DFT results

HSE12 gives the rhombohedral Bi₂HgSn(11-20) surface [R-3m] (6.6 Å film) (remark: doubtful) a work function Φ of 4.0 eV.
r2SCAN+SOC predicts that a Ti-on-vanadium substitution (Ti(V)) in tetragonal V₄W₅ [I4/mmm] (8.33% Ti) (remark: doubtful) has an electronic DOS in a window of about ±0.4 eV centered on the Fermi energy of 0.844 states/eV per atom.
LDA predicts that Fe substituting for Ru in Ru3Ir [P63/mmc] (1 in 18) (remark: doubtful: it includes the strain energy of another functional's geometry) has a ΔE_sub of 0.2 eV.
rMS-RPBEl gives a neutral native Ir interstitial (Irᵢ) in tetragonal Ge₃Ir₄ScSr₂ [P-4m2] (30-atom cell, from the pure elements) (remark: doubtful: it includes the strain energy of another functional's geometry) an energy of formation of 1.9 eV.
HSE predicts that neutral antisite Pt on the Ir sublattice (Pt(Ir)) (next to 10 Ir and 2 Pt) in cubic Ir₇Pt [Fm-3m] (32-atom cell) has an electronic DOS in a window of about ±0.4 eV centered on the Fermi energy of 0.844 states/eV per atom.
r²SCAN gives rhombohedral Al₃As₂InP₂ [R3m] a calculated largest eigenvalue gap in the neighborhood of the Fermi level of 1.711 eV and a calculated energy gap between occupied and unoccupied states of 1.711 eV.
r²SCAN gives neutral antisite Mo on the Ta sublattice (Mo(Ta)) (next to 4 Mo and 4 Nb) in orthorhombic Mo₃NbTa₄ [Pmmm] (32-atom cell, from the pure elements) an energy of formation of -0.2 eV.
r²SCAN gives a Zn-on-Ga substitution (Zn(Ga)) in rhombohedral Au₂GaPdSc₄ [R-3m] (1 in 4) an electronic DOS in a window of about ±0.4 eV centered on the Fermi energy of 0.650 states/eV per atom.